Q: What does PBE give for In2AlGaAsSb3 (Pm, no. 6) (superlattice with 2/2 periodicity)?
A: The enthalpy of formation is -0.16 eV/atom.